1. tetragonal UCoSb2 [P4/nmm, No. 129]: DFT-PBEsol PBEsol gap of the bands other than f, at the valence in the Hubbard-I limit 0.0 eV